DFT results

With RPBE on rescaled r²SCAN geometries, we obtain for O trapped at a vacancy of Hf in cubic HfN (space group No. 225) (remark: not checked against measurements; a site further from the vacancy may bind it more) a log10 of the vacancies per host atom needed to trap half of the O (100 °C) of -2.7, a log10 of the vacancies per host atom needed to trap half of the O (400 °C) of -2.0 and a log10 of the vacancies per host atom needed to trap half of the O (800 °C) of -1.7.
With HSE06-D3//r²SCAN+rVV10, we obtain for Sn(NMe2)4 adsorbed on amorphous HfO2 with 6.7 OH per nm² (coverage 0.84 per nm², reacted: SnC8H25N4 (with H from the surface, on Hf and O)) (remark: not checked against measurements; one small patch, and a learned potential made the glass; other products may be lower) a reactive adsorption energy from the gas (negative if exothermic) of -2.48 eV.
With LAK on r²SCAN geometries, we obtain for an In atom (bonded to 6 O at 2.08 to 2.32 Å) in amorphous In-Ga oxide (In:Ga = 1:5) (defect-free, quenched sample 1) (remark: such values missed their lab check, which had only other elements; a learned potential made the glass) a quadrupole coupling C_Q of ¹¹⁵In of 244 MHz.
Calculations on Ge–H bond rupture by F⁻(aq) in the Ge model cluster Ge(GeH$_{3}$)$_{2}$F–H (1 M etchant, 3 more waters treated explicitly, associative channel) with ωB97M-V/C-PCM//B3LYP-D4 (remark: this method missed its lab check) yield a Gibbs energy of the reactant complex relative to the separated reactants (25 °C) of 29.3 kJ/mol, a Gibbs energy of the intermediate relative to the separated reactants (adduct, 25 °C) of 13.1 kJ/mol and a Gibbs energy of the second transition state relative to the separated reactants (Ge-H breaks and H transfer, 25 °C) of 156.5 kJ/mol.
With r²SCAN, we obtain for polar orthorhombic (Pca21) ZrO2 with Ti on 6.25% of the cation sites ((001) film at +2% biaxial strain, one quasi-random Zr30Ti2O64 cell) (remark: not checked against measurements) a mean static permittivity (at fixed strain) of 31.4, a static permittivity normal to the film (at fixed strain) of 34.0, a mean optical permittivity of 5.08, a static permittivity along the long axis a (at fixed strain) of 22.6, a static permittivity along b (at fixed strain) of 37.7 and a static permittivity along the polar axis c (at fixed strain) of 34.0.
Calculations on the reaction CH3NH* → CH3* + NH* on Rh(111) with r²SCAN+rVV10//rev-vdW-DF2 (remark: not checked against measurements; the slab's lower magnetic state isn't used) yield a reaction energy (each species adsorbed separately) of -0.39 eV.
With r²SCAN, we obtain for monoclinic (P21/c) Hf0.5Zr0.5O2 with Sc on 6.25% of the cation sites and compensating vacancies on 1.56% of the O sites (clamped to the polar phase's (001) plane at -3% biaxial strain, in its own lowest orientation, one quasi-random Hf15Zr15Sc2O63 cell) (remark: not checked against measurements) a shortest edge of the pseudocubic cell of 4.899 Å, a middle edge of the pseudocubic cell of 5.099 Å and a longest edge of the pseudocubic cell of 5.430 Å.
With r²SCAN+rVV10, we obtain for a Cl atom (bonded to Si of the surface) of reacted PCl3 (split into Cl2P (on Ni and Si) and Cl (on Si)) on clean NiSi(010) (Pnma setting, b the shortest axis) (at a coverage of 0.89/nm²) (remark: the thin slab distorts; the surface is metastable, as it has a lower form; other products may be lower) a bond length Cl-Si (to the surface) of 2.09 Å and a height above the adsorbate-free surface's top heavy atom of 2.0 Å.
With PBE0-D3(BJ)//ωB97X-D3(BJ), we obtain for the gas-phase dissociation InCl2(SMe) → InCl2 + SMe (remark: not checked against measurements) a bond dissociation energy at 0 K of 2.71 eV.
With ωB97M-V//r²SCAN+rVV10, we obtain for BMe3 adsorbed on amorphous Al2O3 with 7.2 OH per nm² (coverage 0.90 per nm², intact) (remark: not checked against measurements; one small patch, and a learned potential made the glass; the surface is metastable, as it has a lower form) an adsorption energy (negative if bound) of -1.00 eV.
With optB88-vdW//rev-vdW-DF2, we obtain for the reaction SiClI(a) → SiI(a) + Cl(a) on PtSi(011), Si termination, b < a < c axis convention (remark: not checked against measurements) a reaction energy (each species adsorbed separately) of -0.47 eV.
With ωB97M-V//PBE0-D3(BJ), we obtain for the gas-phase reaction ZnCl(NHiPr) → ZnCl(NH2) + propene (remark: not checked against measurements) an activation enthalpy at 298 K (one step) of 277.0 kJ/mol, a Gibbs energy of activation at 298 K and 1 bar (one step) of 278 kJ/mol, a Gibbs energy of activation at 500 K and 1 bar (one step) of 278 kJ/mol and a Gibbs energy of activation at 700 K and 1 bar (one step) of 279 kJ/mol.
With detailed balance with unit sticking on RPBE//rev-vdW-DF2, we obtain for Al(CH$_{3}$)$_{2}$I_ads on molybdenum (321) (remark: the same calculation in rev-vdW-DF2 missed its lab check on binding energies; some starts fell apart, so it may be short-lived) a log10 of the desorption rate constant in s⁻¹ (200 °C) of 0.7, a log10 of the desorption rate constant in s⁻¹ (300 °C) of 3.8 and a log10 of the desorption rate constant in s⁻¹ (400 °C) of 6.0.
Calculations on N (interstitial) at the MoSi$_{2}$(110)∥SiC(111) coincidence interface (tetragonal MoSi$_{2}$, Si-terminated 3C-SiC) (energetically preferred site, 0.71 nm² of interface per solute atom, 4:9 surface cells matched at 0.1°, mismatch strain of -2% and -2.3% taken up by SiC) with r²SCAN (remark: an idealized interface, with no sites tried inside the SiC) yield a shortest N-Si distance from the solute of 1.77 Å, a Bader charge of the N solute of -2.29 e and a Voronoi volume of the N solute of 10.4 Å³.
Calculations on the gas-phase reaction Si(NMe2)3(iPr-amd) → Si(NMe2)3 + iPr-amd (iPr-amd: N,N'-diisopropylacetamidinato) with ωB97M-V//PBE0-D3(BJ) (remark: not checked against measurements) yield a bond dissociation enthalpy at 298 K of 415.6 kJ/mol, a Gibbs energy of reaction at 298 K and 1 bar of 342 kJ/mol, a Gibbs energy of reaction at 500 K and 1 bar of 292 kJ/mol and a Gibbs energy of reaction at 700 K and 1 bar of 242 kJ/mol.
Calculations on an isolated neutral Rb–Cd atom pair (state: lowest found, energy reference: free atoms) with scalar-relativistic r²SCAN (remark: not checked against measurements) yield an interaction energy (3.5 Å apart) of -0.069 eV.
With r²SCAN+rVV10, we obtain for a 6-atom Pt cluster on Pt(111) (lowest form found, unreacted with the surface) (remark: this method missed its lab check; a larger cell may hold a lower, longer shape; the program warned about an electronic state) a binding energy per atom against isolated adatoms (positive if bound) of 0.56 eV, an energy to detach one atom as an isolated adatom of 1.07 eV, an energy per atom relative to the bulk metal of 0.70 eV, a binding energy per atom against free atoms (positive if bound) of 5.41 eV, an energy to split into adsorbed clusters of 4 and 2 atoms of 1.59 eV and an energy to split into adsorbed clusters of 3 and 3 atoms of 1.28 eV.
Calculations on gaseous Ir(CO)(NH3) (name: ammine(carbonyl)iridium) with binary-encounter-Bethe (BEB) theory on Hartree-Fock orbitals with an ωB97M-V threshold (remark: not checked against measurements; Hartree-Fock's electronic state may differ from DFT's) yield a total electron-impact ionization cross section at 8 eV of 0.0766 Å², a total electron-impact ionization cross section at 10 eV of 0.688 Å², a total electron-impact ionization cross section at 12 eV of 1.78 Å², a total electron-impact ionization cross section at 15 eV of 3.29 Å², a total electron-impact ionization cross section at 20 eV of 5.63 Å² and a total electron-impact ionization cross section at 30 eV of 9.17 Å².
With LAK on r²SCAN geometries, we obtain for an O atom (bonded to 1 In, 1 Ga and 1 Zn; to 2 Ga and 1 Zn without the defect; 3.78 Å from the defect) at an O vacancy (charge +2; the missing O was bonded to 3 In and 1 Zn; nearest metals In at 2.2 Å, In at 2.4 Å, In at 2.8 Å, In at 3.3 Å and Zn at 3.5 Å) in low-density a-InGaZnO$_{4}$ (ρ = 5.53 g/cm³) (remark: such values missed their lab check; a learned potential made the glass; includes a lasting rearrangement of the glass) a quadrupole coupling C_Q of ¹⁷O of 5.48 MHz.
With rev-vdW-DF2, we obtain for the bond scission of adsorbed CHNH$_{2}$ that gives CNH$_{2}$* and H* on ruthenium (10-11) (remark: this method missed its lab check) an activation barrier from the adsorbed reactant of 0.40 eV.
Calculations on SiCl3N(CH3)2 adsorbed on Si-terminated NiSi2(111) with r²SCAN+rVV10//rev-vdW-DF2 (remark: the same calculation in rev-vdW-DF2 missed its lab check on binding energies) yield a harmonic free energy of adsorption at 10 Pa (200 °C) of 0.72 eV, a harmonic free energy of adsorption at 10 Pa (300 °C) of 0.98 eV and a harmonic free energy of adsorption at 10 Pa (400 °C) of 1.25 eV.
Calculations on interstitial H (charge 0; as H on metal; nearest metals Zn at 1.7 Å, Zn at 1.8 Å, In at 2.3 Å, In at 2.7 Å and Zn at 3.5 Å) in amorphous In-Zn-O with In:Zn = 1:2 with r²SCAN (remark: not checked against measurements; a learned potential made the glass; this form is never the stable one in HSE06) yield a standard deviation of the whole ESR pattern from In, Ga and H hyperfine splittings of 17.8 mT, a standard deviation of the whole ESR pattern from In, Ga and H hyperfine splittings (without the nucleus that adds most) of 11.4 mT and a participation ratio of the spin (as a share of a cell of about 160 atoms) of 0.056.
With RPBE//r²SCAN+rVV10, we obtain for the reaction PH3(g) → PH2* + H* (dissociative adsorption) at the two atoms of one dimer (bare Si and bare Si) on adsorbate-free Si(001)-2×1 with one Ge atom on the nearest crystallographically similar top site not bonded to the site (surface cell area 2.36 nm²) (remark: r2SCAN+rVV10 missed its lab check on barriers; the adsorbed state is at another site) an activation barrier (from the adsorbed state) of 0.74 eV.
With r²SCAN, we obtain for vacancy-mediated Ag diffusion in orthorhombic TiSi$_{2}$ (space group No. 70) (Ti-site substitutional–vacancy pair, vacancy also on the Ti site, a shortest and c longest axis) (remark: not checked against measurements) a solute-vacancy binding energy (positive if they attract) of 0.45 eV.